Simulation summary

SnSi2Ge3 (space group I-4m2, No. 119) by HSE06 => calculated minimum direct energy gap 0.822 eV
Pb3HfTi2O9 (space group P4/mmm) by PBE0 => calculated minimum direct energy gap 3.639 eV